Crystal & Symmetry & Case & Functional & Remark & Result \\
\hline
intermetallic RuIr4Co3 & P2 & - & DFT-PBEsol & - & lattice parameter along the a axis 4.492 Å; b lattice parameter 5.267 Å; lattice parameter c 4.561 Å; mass per unit volume 17.11 g/cm^3; average nearest-neighbor distance ⟨d_NN⟩ 2.594 Å; β angle of the conventional unit cell 109.7 ° \\
cesium rubidium lithium chloride CsRbLi4Cl6 & C2/m & - & DFT-PBE & - & lattice parameter along the a axis 6.902 Å; b lattice parameter 12.58 Å; lattice parameter c 6.899 Å; mass per unit volume 2.589 g/cm^3; average nearest-neighbor distance ⟨d_NN⟩ 2.584 Å; β angle of the conventional unit cell 100.7 ° \\
intermetallic Li9Sn4 & P6_3/mmc & (0001)-plane biaxial strain: +1.6% & DFT-PBE & - & cell volume per atom 20 Å³ per atom \\
ordered Ge1.5Sn1.5N4 & P-6 & - & SevenNet-0 (machine-learned potential) & - & cell volume per atom 15 Å³ per atom \\
ordered PbGe0.5Si0.5 & C2/m & - & PET-OMat-S (machine-learned potential) & without LO-TO splitting & top zone-centre optical mode 479 1/cm \\
SnCd2GeO6 & R3 & (0001)-plane biaxial strain: -0.5% & PBE+D3+SOC & - & calculated direct band gap 0.535 eV \\
BiRuFe2O6 & R3 & +3% biaxial strain in the (0001) plane, other dimensions held & MACE-MPA-0 (machine-learned potential) & - & E(ε) − E(0) 20.23 meV per atom; ⟨σ_∥⟩ (tension positive) 8.649 GPa \\
MgZnHf2O6 & R3 & - & SevenNet-l3i5 (machine-learned potential) & without LO-TO splitting & top zone-centre optical mode 635 1/cm \\